Task: estimate the B2GP-PLYP-D3(BJ)//ωB97X-D3(BJ) result for the gas-phase ion-pair formation e⁻ + Rh(acac)(CO) → Rh(CO)⁺ + acac⁻ + e⁻ (acac: acetylacetonato) (remark: not checked against measurements).
Answer: thermodynamic energy threshold E_thr at 0 K 8.66 eV

Q: What does HSE06 on r2SCAN geometries give for an O atom (bonded to 2 In and 1 Ga; 2.92 Å from the defect) at an O vacancy holding one H (charge +1; as H on metal; the missing O was bonded to 2 In and 1 Ga; nearest metals In at 1.9 Å, In at 2.1 Å, Ga at 2.6 Å, Ga at 3.1 Å and Ga at 3.3 Å) in a-In-Ga-O (cation ratio In:Ga = 2:1) (remark: such values missed their lab check; a learned potential made the glass)?
A: The electric quadrupole coupling constant C_Q of the O-17 nucleus is 5.65 MHz.

Q: What does ωB97M(2)//PBE0-D3(BJ) give for the gas-phase reaction Ti(NCO)(NMe2)3 → Ti(NMe2)3 + NCO (remark: not checked against measurements)?
A: The bond dissociation enthalpy, ΔH_298 is 495.7 kJ mol⁻¹.

Task: estimate the transition-state theory with Eckart tunneling on ωB97M-V//ωB97X-D3(BJ) result for the gas-phase protolysis Rh(C2H4)2Cp + HI → Rh(C2H4)2I + CpH (remark: this method missed its lab check on rates).
Answer: log10 of the fraction of collisions leading to reaction at 100 °C (high-pressure limit) -14.8, log10 of the fraction of collisions leading to reaction at 200 °C (high-pressure limit) -12.6, log10 of the fraction of collisions leading to reaction at 300 °C (high-pressure limit) -11.2 and log10 of the fraction of collisions leading to reaction at 400 °C (high-pressure limit) -10.2

Task: estimate the r2SCAN+rVV10 with HSE06 band edges result for Cr on Sb's site in rhombohedral Sb2Te3 (R-3m) (remark: a further charge may be stable; this method missed its lab check).
Answer: only stable charge state 0.00 e

Q: What does ωB97M-V//ωB97X-D3(BJ) give for the gas-phase dissociation Mo(NtBu)H⁺ → Mo(NtBu) + H⁺ (remark: not checked against measurements; a ground state's spin is unsure)?
A: The ΔE of dissociation at 0 K is 9.95 eV.

Task: estimate the ωB97M-V//ωB97X-D3(BJ) result for CF3NO⁺ → CF3⁺ + NO (gas phase) (parent molecule: trifluoronitrosomethane) (remark: not checked against measurements).
Answer: ΔE of dissociation at 0 K 0.80 eV

Task: estimate the HSE06 ΔSCF on r2SCAN+rVV10 geometries result for an F atom (bonded to C; one of 6 alike) of intact adsorbed octafluorocyclobutane on hydroxylated (-111) surface of monoclinic HfO2 with 2.3 terminal and 2.3 bridging OH groups per nm² (surface coverage 0.76 nm⁻²) (remark: not checked against measurements).
Answer: F 1s core-level shift with respect to C-bound F in gaseous C4F8 -0.40 eV